Computed values

monoclinic TiSnS4 (space group P2/m) by rev-vdW-DF2 → calculated band gap 0.00 eV
rock-salt CdO, phosphorus-for-oxygen substitution, sublattice concentration 1/16 by PBEsol → lattice constant a 4.738 Å, mean distance from the doped site to its 6 nearest neighbours 2.507 Å, change in volume per atom 3.301 %
rhombohedral Y2AlGaO6 (space group R-3) by PBE → volume 11.0 Å³/atom
tetragonal Sr2TiSnO6 (space group I4/m), (100) slab, 8.3 Å thick by MACE-MPA-0 (machine-learned potential) → surface energy 1.01 J/m2